Calculated properties

formula  space group  case  theory  result
Ti2FeCoSb2  I-42d  -  DFT (PBEsol)  unit-cell edge length a 5.842 angstrom; lattice parameter c 11.69 angstrom; density 7.557 g/cm^3; nearest-neighbor distance averaged over all atoms 2.527 angstrom; shortest nearest-neighbor distance 2.526 angstrom
Nb2Zr2B3  C2/m  -  DFT (PBEsol)  DOS near EF (about ±0.4 eV) 0.447 states/eV per atom; G_VRH 102.3 GPa; aggregate Young's modulus Y (VRH) 255.2 GPa; maximum zone-centre phonon frequency ω_max of the modelled cell 626.5 cm-1; Poisson's ratio from the Hill-averaged bulk and shear moduli 0.248; longitudinal sound velocity vl (polycrystalline) 6.835 km/s
TaRuRhGe  I-4m2  -  DFT (PBEsol)  C13 202.3 GPa; C33 381.6 GPa; C44 56.00 GPa; Poisson's ratio from the Hill-averaged bulk and shear moduli 0.401
(112̄0)-oriented LuFrS₂ surface  No. 166  9.9 Å film  DFT (PBEsol)  ionization potential (IP) 3.93 eV